{"formula": "ordered Mg₀.₅Cd₀.₂₅Zn₀.₂₅O", "sg": "P3m1", "xc": "MACE-MPA-0+D3(BJ) (machine-learned potential)", "bulk modulus [GPa]": 115}
{"formula": "ordered Hf₀.₅Zr₀.₅GeO₄", "sg": "Pm", "xc": "MACE-MPA-0 (machine-learned potential)", "bulk modulus [GPa]": 92}
{"formula": "Pt6GeGaSi", "sg": "P-6", "xc": "PET-MAD-S 1.6 (machine-learned potential)", "bulk modulus [GPa]": 184}
{"formula": "Zn₅HgS₄Se₂", "sg": "Cm", "xc": "Stillinger-Weber (force field)", "bulk modulus [GPa]": 78}
{"formula": "Cr₃Fe₂", "sg": "C2/m", "xc": "PET-OMat-S (machine-learned potential)", "bulk modulus [GPa]": 157}
{"formula": "Ca₄Se₃SO₁₂", "sg": "Pm", "xc": "MACE-MPA-0 (machine-learned potential)", "bulk modulus [GPa]": 65}
{"formula": "ordered In₀.₅Ga₀.₅Sb₀.₇₅P₀.₂₅", "sg": "R3m", "xc": "PET-MAD-S 1.6 (machine-learned potential)", "bulk modulus [GPa]": 47}
{"formula": "Ge₂SnN₄", "sg": "Pm", "xc": "MACE-MPA-0 (machine-learned potential)", "bulk modulus [GPa]": 140}
{"formula": "ordered Cd₀.₂₅Zn₀.₇₅Se₀.₅S₀.₂₅Te₀.₂₅", "sg": "Cmm2", "xc": "PET-OMat-S (machine-learned potential)", "bulk modulus [GPa]": 51}
{"formula": "ordered Sn₀.₂Ge₀.₄Si₀.₄", "sg": "R3m", "xc": "GFN1-xTB (tight binding)", "bulk modulus [GPa]": 66}
{"formula": "SrZrO₂", "sg": "R3m", "xc": "MACE-MPA-0 (machine-learned potential)", "bulk modulus [GPa]": 97}
{"formula": "AsSbS₃", "sg": "C2/m", "xc": "PET-OMat-S+D3(BJ) (machine-learned potential)", "bulk modulus [GPa]": 25}
{"formula": "SiV₂MoO₁₀", "sg": "P4̄", "xc": "PBE+D3(BJ)", "bulk modulus [GPa]": 36}
{"formula": "ordered Sn₀.₇₅Si₀.₂₅O₂", "sg": "P2/m", "xc": "rigid-ion Morse (force field)", "bulk modulus [GPa]": 232}
{"formula": "Sn2PtS4Se2", "sg": "C2/m", "xc": "SevenNet-l3i5+D3(BJ) (machine-learned potential)", "bulk modulus [GPa]": 38}
{"formula": "ordered InP₀.₅As₀.₅", "sg": "Pmn2₁", "xc": "PET-OMat-S (machine-learned potential)", "bulk modulus [GPa]": 53}
{"formula": "ZnInGaTe₄", "sg": "I4̄", "xc": "PBEsol", "bulk modulus [GPa]": 33}
{"formula": "Sn₃ZnO₄", "sg": "Pmm2", "xc": "PBE+D3(BJ)", "bulk modulus [GPa]": 32}
{"formula": "Al4As3P", "sg": "P-43m", "xc": "PET-MAD-S 1.6+D3(BJ) (machine-learned potential)", "bulk modulus [GPa]": 72}
{"formula": "tellurium", "sg": "Pm3̄m", "xc": "PBE", "bulk modulus [GPa]": 50, "experiment": "Te (trigonal, P3121): bulk modulus 22 GPa"}
{"formula": "HfSn₂GeO₈", "sg": "Imm2", "xc": "PBE", "bulk modulus [GPa]": 186}
{"formula": "MgCd2ZnS4", "sg": "P3m1", "xc": "PET-OMAD-S (machine-learned potential)", "bulk modulus [GPa]": 62}
{"formula": "ordered Al₀.₅Ga₀.₅Te₀.₅Se₀.₅", "sg": "P3m1", "xc": "r2SCAN+D4", "bulk modulus [GPa]": 27}
{"formula": "ZrSnS₂Se₂", "sg": "Pm", "xc": "PET-OMat-S+D3(BJ) (machine-learned potential)", "bulk modulus [GPa]": 37}